Calculated properties

[GFN1-xTB (tight binding)] PbSe (Pm3̄m): energy relative to the rock-salt phase = 227.9 meV/atom
[SCAN] zinc-blende NNb (remark: doubtful: it includes the strain energy of another functional's geometry): energy relative to the rock-salt phase = 224.4 meV/atom
[LDA (VWN)] zinc-blende NV (remark: doubtful: it includes the strain energy of another functional's geometry): energy relative to the rock-salt phase = 252.1 meV/atom
[PET-MAD-S 1.6 (machine-learned potential)] zinc-blende PbTe: energy relative to the rock-salt phase = 264.7 meV/atom